{"compound": "W2Pt2S3Se5", "space_group": "Pm", "method": "LDA", "atomic volume [Å³ per atom]": 19}
{"compound": "GaVO4", "space_group": "P2/c", "system": "with the lattice vectors of GaTaO4", "method": "PBEsol", "strong-absorption onset (α = 10 μm⁻¹) [eV]": 1.972, "reflectance at 589 nm [%]": 36.29, "real part of the complex refractive index at 589 nm": 3.878, "optical constant k at λ = 589 nm": 0.745, "real part of the complex refractive index at 193 nm": 1.808, "optical constant k at λ = 193 nm": 1.804}
{"compound": "Ru2GeSi", "space_group": "P21", "system": "(010)-plane biaxial strain: +1.2%", "method": "PBEsol", "energy difference ΔE with respect to the unstrained lattice [meV/atom]": 3.192, "mean biaxial stress (tension positive) [GPa]": 3.268}
{"compound": "In2Al4Sb3As3", "space_group": "P3m1", "method": "PET-OMat-S (machine-learned potential)", "bulk elastic modulus [GPa]": 48}